Compound & Symmetry & System & Method & Result \\
\hline
SiCO$_{4}$ & - & (010) thin film, thickness: approx. 8 Å, indexing: ordered cell, substitution: Te for outermost O & MS2 & calculated smallest direct gap 2.144 eV \\
CdZnSe$_{2}$ (010) & No. 8 & 4.1 Å thick film & PET-OMAD-S+D3(BJ) (machine-learned potential) & surface energy 0.50 J/m2 \\
Bi$_{3}$SbTe$_{6}$ & No. 6 & 2D sheet, thickness 1 layer & GLLB-SC & calculated smallest direct gap 1.833 eV \\
ThRu$_{2}$Ge$_{2}$ & No. 139 & Bi substituting for Ge, 1 in every 10 substituted & DFT-PBEsol & substitution energy 1.98 eV \\